Computed values

According to HSE06, SrFe2Se6 (P-31m) (remark: doubtful: the cell's symmetry or starting geometry may have kept it from a lower structure) has a net moment of 0.51 μB per atom. According to optPBE-vdW, Si (P43212) has an onset of strong absorption (10 per μm) of 1.822 eV, a reflectance at 589 nm of 58.61 %, a refractive index at 589 nm of 7.085, an extinction coefficient at 589 nm of 1.763, a refractive index at 193 nm of 0.754 and an extinction coefficient at 193 nm of 2.665. As measured, Si (diamond, Fd-3m) has a refractive index of 3.45 (298 K). At the LDA level, PuNTe (P4/nmm) (biaxially strained by +3% in the (001) plane) shows a density of states within about 0.2 eV of the Fermi level of 1.953 states/eV per atom, a spin polarisation near the Fermi level of 72.80 % and a largest spin moment on one atom of 3.405 μB. According to LDA, CaPt2GaPb (P4/nmm) (biaxially strained by -2.4% in the (001) plane) has a density of states within about 0.2 eV of the Fermi level of 0.469 states/eV per atom. At the SevenNet-l3i5 (machine-learned potential) level, Hg4SeSTe2 (I-4) shows an energy of formation of -0.15 eV per atom. At the PET-OMAD-S (machine-learned potential) level, MgTl2P2 (P63/mmc) shows a bulk modulus of 49 GPa. At the r²SCAN+rVV10 level, V4WC4O (R-3m) shows a volume of 9.3 Å³ per atom. At the N12 level, Na2SnBrI3 (I4mm) shows a mean electron mass of 0.18 electron masses. According to PBEsol, Al3B3N3SbP2 (P31m) (+1.5% biaxial strain parallel to (0001), zero out-of-plane strain) has a median energy of the optical transitions of 5.132 eV, an energy relative to the unstrained cell of 6.344 meV/atom and a mean in-plane stress, positive in tension of 5.711 GPa. According to PBEsol+DMFT, gamma-Ti3O5 (C2/c) (-3.6% uniaxial strain along [100], other dimensions held) has a largest lasting moment of a d shell in the paramagnet of 0.389 μB, a largest instantaneous moment of a d shell of 1.338 μB and a mass enhancement of the quasiparticles of 1.509. According to PET-OMat-S (machine-learned potential), MgNa2SnS4 (I-4) (remark: doubtful: it relaxed to a cell whose proportions differ from the given one's by over 8%) has an elastic constant C44 of 15.99 GPa, a Poisson's ratio (Hill average) of 0.355, a longitudinal speed of sound in a polycrystal of 4.058 km/s, a transverse speed of sound in a polycrystal of 1.923 km/s and an elastic Debye temperature of 215.6 K. At the r²SCAN level, BaPbMnO4 (I4mm) shows a volume of 14.1 Å³ per atom. At the PBEsol level, NaNi2In2 (C2/m) (at the lattice parameters of SrNi2In2) shows a density of states within about 0.2 eV of the Fermi level of 0.596 states/eV per atom, a shear modulus (Hill average) of 19.55 GPa, a Young's modulus (Hill average) of 50.56 GPa, a Poisson's ratio (Hill average) of 0.293, a longitudinal speed of sound in a polycrystal of 3.358 km/s and a transverse speed of sound in a polycrystal of 1.817 km/s. At the r²SCAN+D3(BJ) level, monoclinic benzene (C6H6) (P21/c) (at 1 GPa) shows a mean electron mass of 1.23 electron masses. According to PBEsol, PuIn2 (Fd-3m) has a lowest optical phonon at the zone centre (negative if imaginary) of 41.79 cm⁻¹. At the PBEsol level, NiTa2O6 (P-421m) shows an onset of strong absorption (10 per μm) of 2.296 eV, a reflectance at 589 nm of 22.95 %, a refractive index at 589 nm of 2.816, an extinction coefficient at 589 nm of 0.243, a refractive index at 193 nm of 1.921 and an extinction coefficient at 193 nm of 1.354. At the PBEsol level, BaCaPCl (R3m) (remark: without LO-TO splitting) shows a top optical phonon of 251 cm⁻¹. At the r²SCAN level, Pt3Pd2In (Fddd) (at 7.5 GPa) shows a volume of 15.3 Å³ per atom. According to PBEsol, Mn2CoGe (P4/mmm) (biaxially strained by -3% in the (001) plane) has a lattice constant a of 3.468 Å, a lattice constant c of 3.729 Å, a density of 8.937 g/cm³, a mean distance to the nearest neighbour of 2.453 Å, a shortest distance from Co to its first shell of neighbours of 2.453 Å and a longest distance from Co to its first shell of neighbours of 2.546 Å. According to GLLB-SC, NaCdI3 (R-3) has a mean electron mass of 0.35 electron masses. According to MACE-MPA-0 (machine-learned potential), FePd6Au (P4/mmm) has a bulk modulus of 156 GPa. According to PBEsol, LaTaN2O (Fmmm) (biaxially strained by +1.5% in the (100) plane) has a calculated band gap of 0.71 eV. In experiments on unstrained LaTaN2O (perovskite), the optical gap is 2.0 eV (powder, 298 K, diffuse reflectance onset). At the RPA@r²SCAN level, VMn (Imma) shows an energy of formation of -0.20 eV per atom. According to rSCAN, InAl3P3Sb (Pmm2) has a volume of 23.7 Å³ per atom. According to LDA, B2 SrTe (at 3 GPa) has an onset of strong absorption (10 per μm) of 1.451 eV, a reflectance at 589 nm of 30.20 %, a refractive index at 589 nm of 3.214, an extinction coefficient at 589 nm of 0.812, a refractive index at 193 nm of 1.618 and an extinction coefficient at 193 nm of 2.377. As measured, SrTe (Fm-3m) at ambient pressure has a refractive index of 2.408 (at 589 nm). At the PBEsol level, NiBiNO (P4/nmm) (at 12 GPa) shows a density of states within about 0.2 eV of the Fermi level of 0.274 states/eV per atom. According to HSE06, Si2BGe (C2/m) has a mean Fermi velocity of 9.704 10⁵ m/s. At the LDA level, 4H-SiC (initial symmetry P63mc) shows an energy of formation of -0.26 eV per atom. Measurements on SiC (P63mc) find a formation enthalpy of -66.6 kJ/mol (4H). According to MACE-MPA-0 (machine-learned potential), Ti6CrMn5 (Cmmm) has an energy of formation of -0.24 eV per atom. According to PBEsol, CsRbMg2SbP (P-3m1) has a volume of 34.5 Å³ per atom. At the r²SCAN+SOC level, TiV2NbO8 (P2/m) shows a calculated band gap of 0.00 eV. At the rev-vdW-DF2 level, Ti4AuAl3 (P4/mmm) shows a calculated band gap of 0.00 eV.